LDA on r2SCAN+rVV10 geometries gives a polar Pca2_1 Hf₀.₅Zr₀.₅O₂(001) slab between the (110) faces of two molybdenum electrodes shorted together (8 cation planes thick, ordered alloy, bcc Mo strained to fit the film, abrupt single-domain model, polarization counted from cubic fluorite, with 1 O added for each outermost cation at its top interface, at the top electrode) (remark: the same calculation in r2SCAN+rVV10 missed its lab check; includes any change in the interface's bonding) an n-type SBH difference between polarization states (away from minus toward the electrode) of 0.31 eV. r2SCAN+rVV10 gives the etch step (*Ge)(*GeH)(*Si)SiF + HF(g) + H2O(g) → (*GeH)(*Si)SiF2 + *GeH + H2O(g) (HF breaking the Si-Ge back bond, with H2O as the proton's relay) on hydrogen-passivated Si₀.₅Ge₀.₅(100)-2×1 surface with a single H bonded to every dimer atom (attack on the 2.39 Å bond of Si, initial distances to F, Si, Ge and Ge of 1.61, 2.36, 2.39 and 2.46 Å respectively, 1.22 nm² slab cell) (remark: its k-points omit Γ, so the gap may be too wide; one random arrangement of the alloy; the saddle covers only a later part of the step) a calculated HOMO–LUMO gap of the thin slab at the transition state, including surface states of 1.55 eV. ωB97X-D3(BJ) gives the gas-phase protolysis Ti(N(CH3)2)4 + HCOOH → Ti(N(CH3)2)3(HCOO) + HN(CH3)2 a molar reaction entropy ΔrS at T = 298 K and p = 1 bar of -0.6 J/(mol K) and a zero-point vibrational energy contribution to the heat of reaction of 5.3 kJ/mol. rev-vdW-DF2 gives the band of the skeletal bend at C bonded to three C and N (mixed with the C-C stretch of CH3 bonded to C; rock of CH3 bonded to C; the highest in wavenumber of 3 such; 5 modes per cell) at the reacting site after the step O-H* + Mo(NtBu)2(NMe2)2 → O-Mo(NtBu)2(NMe2)* + HNMe2 on α-cristobalite SiO2(101) with 4.9 single silanols per nm² (1.6 nm² cell) (remark: not checked against measurements; the product may have lower forms) an integrated IR absorption intensity per cell, polarised along the surface normal of 14 km/mol. rev-vdW-DF2 on r2SCAN+rVV10 geometries predicts that one NO molecule on free-standing monolayer h-BN with a triangular nine-atom hole (six B and three N) whose 9 rim atoms each carry one H (remark: r2SCAN+rVV10 missed its lab check on the few such cases measured) has an adsorption energy (in its physisorption well on the way out, negative if bound) of -0.235 eV and an adsorption energy (in its physisorption well on the way in, negative if bound) of -0.182 eV. DFT-r2SCAN predicts that the asymmetric Σ3 [11̄0] tilt boundary in NaCl-type HfN with (221̄) of one grain facing (001) of the other (remark: not checked against measurements; a lower structure may exist; the cut leaves faces that lie above the crystal's plain ones) has a work of separation (W_sep) of 3.35 J m⁻². HSE06-D3(BJ)//r2SCAN+rVV10 gives the reaction Zr* + 4 F* + HCOOH(g) → Zr vacancy + ZrF3(HCOO)(g) + HF(g) at a top Zr atom (originally bonded to already come out onto the surface, 6.4 Å from its site, and has 6 F) on surface-fluorinated monoclinic ZrO₂(1̄11) (F coverage: 18.0 atoms/nm²) (rebuilt surface geometry, in-plane cell area 1.33 nm²) (remark: r2SCAN+rVV10 missed its lab check on which materials etch; the surface has many rebuilt forms, and lower ones may exist; the surface is metastable, as it has a lower form) an overall ΔE per removed atom of 2.69 eV. DFT-HSE06 gives V_O near the orthorhombic Hf₀.₅Zr₀.₅O₂(100)/amorphous Al₂O₃ interface (0.0 Å into the amorphous Al2O3 from interface 1, total charge 0, reaction: among the atoms of the O vacancy + H2, a step that breaks Al-H and Al-H and forms Zr-H and Hf-H) (remark: one path at one site in one model; the products have a lower arrangement; not checked against measurements) a total-energy change from initial to final state of 0.13 eV. DFT-PBEsol gives a single Fe atom adsorbed on monolayer WSe₂ (non-reacted adsorption configuration) (remark: the same calculation in r2SCAN+rVV10 missed its lab check) an adsorption energy relative to the isolated gas-phase atom (positive = exothermic) of 2.13 eV. rev-vdW-DF2 gives GeH₄ adsorbate on the clean (111) surface of iridium (coverage 0.98 per nm², reacted: split into GeH (on Ir) and 3 × H (on Ir), 3 Ge-H bonds opened) (remark: the same calculation in r2SCAN+rVV10 missed its lab check) an adsorption energy with surface reaction, referenced to the gas-phase molecule (exothermic negative) of -3.11 eV. optB88-vdW//rev-vdW-DF2 gives *Ti(NH₃)F₃ → *Ti(NH₂)F₃ + *H on the N/Ti-terminated TiN(100) facet (remark: the same calculation in rev-vdW-DF2 missed its lab check) an activation energy from the adsorbed reactant of 0.55 eV. HSE06-D3(BJ)//r2SCAN+rVV10 gives the etch step (*Si)3Si• + BCl3(g) → (*Si)3SiCl + BCl2(g) (the dangling bond taking Cl from BCl3) on H-Si(111) surface with each top Si atom singly terminated (cell area 1.15 nm²) (remark: this method missed its lab check on barriers; a state is metallic, and so sensitive to the k-mesh; its electronic state is in doubt; semilocal DFT tends to lower or remove radicals' barriers) an activation energy Ea with respect to the adsorbed reactant state of 1.02 eV and an overall Ea (max. rise from any state to a later one, incl. desorption) of 1.19 eV. r2SCAN+rVV10 on rev-vdW-DF2 geometries gives an ordered monolayer of the silanetriol C2H8O3Si (O-H* + R-Si(OH)3 → O-Si(OH)2R* + H2O, R = ethyl) on β-Si₃N₄(0001) terminated with 6.0 OH nm⁻² and 6.0 NH nm⁻² (2 molecules/nm², 1 per cell) (remark: not checked against measurements; the silanes aren't cross-linked) an average reaction energy per adsorbate (uncoated surface and gas as reference, negative = favourable) of -0.81 eV. r2SCAN ΔSCF predicts that a Hf atom (bonded to 4 O at 1.99 to 2.44 Å and 3 W at 2.92 to 3.69 Å; 2.7 Å into the amorphous HfO2 from the electrode's outer plane) in a stack of amorphous HfO2 between W(110) electrodes (remark: atoms' shifts narrowly missed their lab check; one small model of the interface; the stack has a lower, rebuilt form; a final state screened by an electron from the metal, up to 1 eV under the poorly screened one; the shift's zero is unsure by a few tenths of an eV; the frozen core made Hf's shifts 21% too large in test molecules) has a hafnium 4f binding energy minus its average over the amorphous HfO₂ region 3 to 5.5 Å away from the metal of -0.77 eV. DFT-r2SCAN predicts that an O atom (bonded to 3 Ga; 3.12 Å from the defect) at interstitial H (charge -1; as a hydroxyl; nearest metals Ga at 2.5 Å, In at 2.6 Å, Ga at 2.6 Å, In at 2.8 Å and Ga at 2.9 Å) in In-Ga-O in the amorphous phase (In:Ga at. ratio 1:2) (remark: such values missed their lab check; a learned potential made the glass; metals trap two of the electrons, and in HSE06 such forms are almost never as stable as charge +1; includes a lasting rearrangement of the glass) has a nuclear quadrupole coupling constant C_Q of ¹⁷O of 4.66 MHz and a quadrupolar asymmetry of 0.53. LAK on r2SCAN geometries predicts that ZnO:Ge (P6₃mc) with [Ge] = 8.8×10²⁰ cm⁻³ (2.08% of Zn sites) (periodic charge-neutral doping, pristine r2SCAN lattice constants, SOC not included) (remark: the same calculation in HSE06 missed its lab check) has an electron optical effective mass of 0.524 m₀ and an intraband plasma frequency of 2.16 eV.